Calculated properties

formula & functional & remark & BDE at 0 K [eV] \\
\hline
unimolecular decomposition of MoF$_{5}$(NH$_{2}$)(g) to MoF$_{4}$(NH$_{2}$)(g) and F(g) & B2GP-PLYP-D3(BJ)//ωB97X-D3(BJ) & not checked against measurements & 3.28 \\